Simulation summary

Compound, Theory, Remark, Bond cleavage energy at 0 K [eV]
gas-phase dissociation IrMeF2 → IrMeF + F, ωB97M-V//ωB97X-D3(BJ), not checked against measurements; a ground state's spin is unsure, 4.52
the gas-phase dissociation SbBr2 → SbBr + Br, B2GP-PLYP-D3(BJ)//ωB97X-D3(BJ), not checked against measurements, 2.65
dissociation of BClBr2 into BBr2 and Cl in the gas phase, r2SCAN-D4//ωB97X-D3(BJ), not checked against measurements, 4.89
gas-phase dissociation SiI(NMe2)3 → SiI(NMe2)2 + NMe2, PBE0-D3(BJ)//ωB97X-D3(BJ), not checked against measurements, 3.87
gas-phase dissociation BMe(OtBu) → BMe + OtBu, ωB97M-V//ωB97X-D3(BJ), not checked against measurements, 4.62
gas-phase dissociation SeMe(SMe) → SeMe + SMe, ωB97M-V//ωB97X-D3(BJ), not checked against measurements, 2.34
dissociation of TaFCl into TaF and Cl in the gas phase, ωB97M-V//ωB97X-D3(BJ), not checked against measurements; a ground state's spin is unsure, 4.82
the gas-phase dissociation ZrF(NMe2) → Zr(NMe2) + F, ωB97M-V//ωB97X-D3(BJ), not checked against measurements; a ground state's spin is unsure, 6.60
gas-phase dissociation AlMe(OH2) → Al(OH2) + CH3, B2GP-PLYP-D3(BJ)//ωB97X-D3(BJ), not checked against measurements; a structure keeps a stray imaginary mode, 2.93
dissociation of IrF3 into IrF2 and F in the gas phase, CCSD(T)//ωB97X-D3(BJ), not checked against measurements, 3.07
the gas-phase dissociation Bi(vinyl) → Bi + C2H3, CCSD(T)//ωB97X-D3(BJ), not checked against measurements, 2.03
dissociation of CClI into CCl and I in the gas phase, B2GP-PLYP-D3(BJ)//ωB97X-D3(BJ), not checked against measurements, 1.88